Within r2SCAN meta-GGA, BaIr4Ge6 (I-42m) is found to have a volume of 18.6 A^3/atom.
Within r2SCAN meta-GGA, La3ZnAl3Ge2 (P-62m) is found to have an unscreened Drude ħω_p of 2.17 eV, a lowest unscreened intraband plasma energy over electric-field directions of 2.07 eV, a lowest plasmon energy of 13.62 eV, a percentage of solar radiation absorbed by an opaque slab of 41 %, a luminous transmittance T_lum for a 10 nm thin film of 15 % and an energy width ΔE of the hyperbolic window of 0.00 eV.